[r2SCAN+rVV10] unsupported (100) nanosheet comprising 6 cationic layers of antipolar Pbca-ZrO2, hkl for a 10.1 × 5.3 × 5.1 Å cell, ε_biax = -1.5%, bare (remark: not checked against measurements; it may have no barrier to the lower form; only metastable): surface stress along the cell's 5.01 Å edge (positive if tensile) = -1.59 N/m, surface stress perpendicular to the cell's 5.01 Å edge (positive if tensile) = 1.49 N/m, magnitude of the shear surface stress along the cell's 5.01 Å edge = 0.01 N/m